Simulation summary

cubic RbLiTa2O6 [Fm-3m, No. 225], at 7.5 GPa / HSE06@PBE / calculated VBM–CBM gap: 4.06 eV